BeZn3S4 in P3m1 by DFT-r2SCAN → computed band-gap energy 3.2 eV
ordered PtGe0.25Si0.75 in Pm, under biaxial strain of -2.4% in the (100) plane by DFT-PBE → computed band-gap energy 0.0 eV